First-principles data

W2Mo3S9Se, sheet; r²SCAN+D3(BJ)-ATM (remark: doubtful); EA 4.15 eV